Simulation summary

Al(CH3CH(CH2)CH3)2(N(CH3)2) adsorbed on Al-terminated γ-TiAl(110) by detailed balance with unit sticking on rev-vdW-DF2 (remark: this method missed its lab check on binding energies) => log10 k_des(200 °C) in s⁻¹ 0.6, log10 k_des(300 °C) in s⁻¹ 4.0, log10 k_des(400 °C) in s⁻¹ 6.3
SiF2(CH3)2 adsorbed on Ru(0001) by detailed balance with unit sticking on optB88-vdW//rev-vdW-DF2 (remark: the same calculation in rev-vdW-DF2 missed its lab check on binding energies) => log10 k_des(200 °C) in s⁻¹ 10.9, log10 k_des(300 °C) in s⁻¹ 11.7, log10 k_des(400 °C) in s⁻¹ 12.2
ScI₃* on ScSi(010) (Sc/Si termination, cell with c < a < b) by detailed balance with unit sticking on r2SCAN+rVV10//rev-vdW-DF2 (remark: the same calculation in rev-vdW-DF2 missed its lab check on binding energies) => log10 k_des(200 °C) in s⁻¹ -28.5, log10 k_des(300 °C) in s⁻¹ -20.5, log10 k_des(400 °C) in s⁻¹ -14.8
CH₃N(CH₃)CH₂C(CH₃)O adsorbed on the Al-terminated θ-CuAl₂(001) surface by detailed balance with unit sticking on rev-vdW-DF2 (remark: this method missed its lab check on binding energies) => log10 k_des(200 °C) in s⁻¹ -9.8, log10 k_des(300 °C) in s⁻¹ -4.6, log10 k_des(400 °C) in s⁻¹ -0.9
atomic Br adsorbed on Mo(110) by detailed balance with unit sticking on rev-vdW-DF2 (remark: this method missed its lab check on binding energies) => log10 k_des(200 °C) in s⁻¹ -28.4, log10 k_des(300 °C) in s⁻¹ -21.0, log10 k_des(400 °C) in s⁻¹ -15.8
CH3CH(CH3)NCH2 adsorbed on Ni(111) by detailed balance with unit sticking on rev-vdW-DF2 (remark: this method missed its lab check on binding energies) => log10 k_des(200 °C) in s⁻¹ 2.8, log10 k_des(300 °C) in s⁻¹ 5.4, log10 k_des(400 °C) in s⁻¹ 7.3
CO₂ on (010)-oriented NiSi with a mixed Ni/Si terminating layer (crystal axes chosen so that b < a < c) by detailed balance with unit sticking on optB88-vdW//rev-vdW-DF2 (remark: the same calculation in rev-vdW-DF2 missed its lab check on binding energies) => log10 k_des(200 °C) in s⁻¹ 5.0, log10 k_des(300 °C) in s⁻¹ 6.9, log10 k_des(400 °C) in s⁻¹ 8.2
adsorbed CH₃NC(CH₃)NCH₂ on Al/Sc-terminated Al₃Sc(111) by detailed balance with unit sticking on rev-vdW-DF2 (remark: this method missed its lab check on binding energies) => log10 k_des(200 °C) in s⁻¹ -13.4, log10 k_des(300 °C) in s⁻¹ -7.8, log10 k_des(400 °C) in s⁻¹ -3.9
SiH3F adsorbed on Ni-terminated δ-Ni2Si(100) (axes b < a < c) by detailed balance with unit sticking on RPBE//rev-vdW-DF2 (remark: the same calculation in rev-vdW-DF2 missed its lab check on binding energies) => log10 k_des(200 °C) in s⁻¹ 4.1, log10 k_des(300 °C) in s⁻¹ 6.2, log10 k_des(400 °C) in s⁻¹ 7.6
adsorbed SiF₂I₂ on Si-terminated C54-TiSi₂(111) by detailed balance with unit sticking on optB88-vdW//rev-vdW-DF2 (remark: the same calculation in rev-vdW-DF2 missed its lab check on binding energies) => log10 k_des(200 °C) in s⁻¹ 11.5, log10 k_des(300 °C) in s⁻¹ 12.4, log10 k_des(400 °C) in s⁻¹ 13.0
HCN adsorbed on Si-terminated hexagonal MoSi2(10-11) by detailed balance with unit sticking on optB88-vdW//rev-vdW-DF2 (remark: the same calculation in rev-vdW-DF2 missed its lab check on binding energies) => log10 k_des(200 °C) in s⁻¹ -3.3, log10 k_des(300 °C) in s⁻¹ 0.3, log10 k_des(400 °C) in s⁻¹ 2.9
Al(C2H5)Cl2 adsorbed on Al/Ni-terminated NiAl(110) by detailed balance with unit sticking on RPBE//rev-vdW-DF2 (remark: the same calculation in rev-vdW-DF2 missed its lab check on binding energies) => log10 k_des(200 °C) in s⁻¹ 11.7, log10 k_des(300 °C) in s⁻¹ 12.7, log10 k_des(400 °C) in s⁻¹ 13.3
CH₄ adsorbed on the (110) facet of Mo₅Si₃ with Si as the terminating layer by detailed balance with unit sticking on rev-vdW-DF2 (remark: this method missed its lab check on binding energies) => log10 k_des(200 °C) in s⁻¹ 11.1, log10 k_des(300 °C) in s⁻¹ 11.2, log10 k_des(400 °C) in s⁻¹ 11.2
BHF₂ adsorbate on Ir(211) by detailed balance with unit sticking on rev-vdW-DF2 (remark: this method missed its lab check on binding energies; some starts fell apart, so it may be short-lived) => log10 k_des(200 °C) in s⁻¹ 12.8, log10 k_des(300 °C) in s⁻¹ 13.0, log10 k_des(400 °C) in s⁻¹ 13.1
CH₂NH* on Si-terminated HfSi(210) (cell axes b < c < a) by detailed balance with unit sticking on r2SCAN+rVV10//rev-vdW-DF2 (remark: the same calculation in rev-vdW-DF2 missed its lab check on binding energies) => log10 k_des(200 °C) in s⁻¹ -2.9, log10 k_des(300 °C) in s⁻¹ 0.7, log10 k_des(400 °C) in s⁻¹ 3.2
AlBrCl₂ adsorbed on the (110) facet of Al₃Ti with Al as the terminating layer by detailed balance with unit sticking on rev-vdW-DF2 (remark: this method missed its lab check on binding energies) => log10 k_des(200 °C) in s⁻¹ -4.7, log10 k_des(300 °C) in s⁻¹ -1.0, log10 k_des(400 °C) in s⁻¹ 1.6
adsorbed HI on Co/Si-terminated CoSi₂(110) by detailed balance with unit sticking on rev-vdW-DF2 (remark: this method missed its lab check on binding energies; some starts fell apart, so it may be short-lived) => log10 k_des(200 °C) in s⁻¹ 9.4, log10 k_des(300 °C) in s⁻¹ 10.3, log10 k_des(400 °C) in s⁻¹ 10.8
adsorbed IrF₄ on Al/Ir-terminated IrAl(110) by detailed balance with unit sticking on rev-vdW-DF2 (remark: this method missed its lab check on binding energies) => log10 k_des(200 °C) in s⁻¹ -34.3, log10 k_des(300 °C) in s⁻¹ -25.1, log10 k_des(400 °C) in s⁻¹ -18.7
adsorbed H₂ on Al/Co-terminated CoAl(110) by detailed balance with unit sticking on optB88-vdW//rev-vdW-DF2 (remark: the same calculation in rev-vdW-DF2 missed its lab check on binding energies; some starts fell apart, so it may be short-lived) => log10 k_des(200 °C) in s⁻¹ 11.5, log10 k_des(300 °C) in s⁻¹ 11.4, log10 k_des(400 °C) in s⁻¹ 11.3
BH₂OCH(CH₂N(CH₃)₂)(CH₃)/Cu(111) by detailed balance with unit sticking on r2SCAN+rVV10//rev-vdW-DF2 (remark: the same calculation in rev-vdW-DF2 missed its lab check on binding energies) => log10 k_des(200 °C) in s⁻¹ 6.0, log10 k_des(300 °C) in s⁻¹ 7.9, log10 k_des(400 °C) in s⁻¹ 9.3
Ti(CH3)2Cp2 adsorbed on Si-terminated TiSi(210) (axes b < c < a) by detailed balance with unit sticking on r2SCAN+rVV10//rev-vdW-DF2 (remark: the same calculation in rev-vdW-DF2 missed its lab check on binding energies) => log10 k_des(200 °C) in s⁻¹ 6.3, log10 k_des(300 °C) in s⁻¹ 8.2, log10 k_des(400 °C) in s⁻¹ 9.6
CpH* on W(110) by detailed balance with unit sticking on rev-vdW-DF2 (remark: this method missed its lab check on binding energies) => log10 k_des(200 °C) in s⁻¹ -9.5, log10 k_des(300 °C) in s⁻¹ -4.7, log10 k_des(400 °C) in s⁻¹ -1.4
adsorbed SiCl₃OCH(CH₃)₂ on Si/Ti-terminated Ti₅Si₃(0001) by detailed balance with unit sticking on RPBE//rev-vdW-DF2 (remark: the same calculation in rev-vdW-DF2 missed its lab check on binding energies; its magnetic state may differ from rev-vdW-DF2's; the program warned about an electronic state; some starts fell apart, so it may be short-lived) => log10 k_des(200 °C) in s⁻¹ 10.1, log10 k_des(300 °C) in s⁻¹ 11.4, log10 k_des(400 °C) in s⁻¹ 12.3
HCN adsorbed on (101̄1)-oriented ε-TaN terminated by nitrogen atoms by detailed balance with unit sticking on optB88-vdW//rev-vdW-DF2 (remark: the same calculation in rev-vdW-DF2 missed its lab check on binding energies) => log10 k_des(200 °C) in s⁻¹ -16.8, log10 k_des(300 °C) in s⁻¹ -10.9, log10 k_des(400 °C) in s⁻¹ -6.7
Ni(tmeda)Cl2 adsorbed on Si-terminated NiSi2(111), tmeda: tetramethylethylenediamine by detailed balance with unit sticking on rev-vdW-DF2 (remark: this method missed its lab check on binding energies; some starts fell apart, so it may be short-lived) => log10 k_des(200 °C) in s⁻¹ 0.6, log10 k_des(300 °C) in s⁻¹ 3.3, log10 k_des(400 °C) in s⁻¹ 5.3
Al(N(CH3)2)Cl2 adsorbed on Al-terminated RuAl(100) by detailed balance with unit sticking on r2SCAN+rVV10//rev-vdW-DF2 (remark: the same calculation in rev-vdW-DF2 missed its lab check on binding energies) => log10 k_des(200 °C) in s⁻¹ -13.0, log10 k_des(300 °C) in s⁻¹ -7.5, log10 k_des(400 °C) in s⁻¹ -3.7
SiClF₃ adsorbed at the Ru/Si-terminated (110) face of CsCl-type RuSi by detailed balance with unit sticking on optB88-vdW//rev-vdW-DF2 (remark: the same calculation in rev-vdW-DF2 missed its lab check on binding energies) => log10 k_des(200 °C) in s⁻¹ 12.5, log10 k_des(300 °C) in s⁻¹ 12.9, log10 k_des(400 °C) in s⁻¹ 13.2
BHCl₂ adsorbate on Rh(211) by detailed balance with unit sticking on RPBE//rev-vdW-DF2 (remark: the same calculation in rev-vdW-DF2 missed its lab check on binding energies; some starts fell apart, so it may be short-lived) => log10 k_des(200 °C) in s⁻¹ 5.5, log10 k_des(300 °C) in s⁻¹ 7.5, log10 k_des(400 °C) in s⁻¹ 8.8
Si₃H₈ adsorbed on the Si-terminated (112) surface of tetragonal WSi₂ by detailed balance with unit sticking on optB88-vdW//rev-vdW-DF2 (remark: the same calculation in rev-vdW-DF2 missed its lab check on binding energies) => log10 k_des(200 °C) in s⁻¹ 10.2, log10 k_des(300 °C) in s⁻¹ 11.2, log10 k_des(400 °C) in s⁻¹ 11.8
SiHI3 adsorbed on Si-terminated TaSi2(10-12) by detailed balance with unit sticking on optB88-vdW//rev-vdW-DF2 (remark: the same calculation in rev-vdW-DF2 missed its lab check on binding energies) => log10 k_des(200 °C) in s⁻¹ 9.4, log10 k_des(300 °C) in s⁻¹ 10.7, log10 k_des(400 °C) in s⁻¹ 11.6
CH₃NH₂ adsorbed on the (110) facet of Al₃Ta with Al as the terminating layer by detailed balance with unit sticking on r2SCAN+rVV10//rev-vdW-DF2 (remark: the same calculation in rev-vdW-DF2 missed its lab check on binding energies) => log10 k_des(200 °C) in s⁻¹ 4.8, log10 k_des(300 °C) in s⁻¹ 6.7, log10 k_des(400 °C) in s⁻¹ 8.1
adsorbed CO₂ on Al/Rh-terminated RhAl(110) by detailed balance with unit sticking on optB88-vdW//rev-vdW-DF2 (remark: the same calculation in rev-vdW-DF2 missed its lab check on binding energies) => log10 k_des(200 °C) in s⁻¹ 10.6, log10 k_des(300 °C) in s⁻¹ 11.6, log10 k_des(400 °C) in s⁻¹ 12.2